First-principles data

Crystal; Symmetry; Case; Method; Remark; ρ(295 K) of a square wire, w = h = 5 nm [μΩ-cm]; ρ(295 K) of a square wire, w = h = 10 nm [μΩ-cm]; ρ(295 K) of a square wire, w = h = 20 nm [μΩ-cm]
HfAu3; Pmmn; (100) surface on top, current in-plane and orthogonal to [001], single-crystal, purely diffuse surfaces, a the shorter of the a and b axes; r²SCAN + a Boltzmann size-effect model; "not checked against measurements; its bulk resistivity comes from a calculation that missed its lab check"; 29.9; 22.1; 18.1
Nb3B4; Immm; (110) top surface, current in that plane and perpendicular to [1-10], single crystal with fully diffuse surfaces; r²SCAN + a Boltzmann size-effect model; "not checked against measurements; its bulk resistivity comes from a calculation that missed its lab check"; 34.8; 23.0; 16.9